Calculated properties

At the level of a mean-field microkinetic model on rev-vdW-DF2 (worse than guessing on published processes), thermal ALD of Ni on Ni(111) from Ni(dmap)2, then NH3, then H2 (doses: 10 Pa for 2 s then 100 Pa for 10 s then 100 Pa for 10 s, with 5 s purges, dmap: 1-dimethylamino-2-propoxide) (remark: this model missed its lab check; may miss an oxide, with no Hubbard U; the model has no sink for the precursor's carbon, so any that stays limits growth; unlimited, CVD-like growth from an endless supply of gas, with solid C favoured) shows a net Ni atom uptake per ALD cycle at 400 °C of 50 atoms/nm².
According to a mean-field microkinetic model on optB88-vdW//rev-vdW-DF2 (worse than guessing on published processes), thermally activated (plasma-free) ALD of NiSi on NiSi(111) exposing both Ni and Si, half-cycles in the order Ni(PF₃)₄, SiH₂Cl₂ (doses: 10 Pa for 2 s then 100 Pa for 10 s, with 5 s purges) (remark: this model missed its lab check; some by-products' volatility is assumed; no growth of NiSi; that may be false, as this functional puts deposition too far uphill) has a net Ni atom uptake per ALD cycle at 400 °C of 0.011 atoms/nm² and a net Si atom uptake per ALD cycle at 400 °C of 0.012 atoms/nm².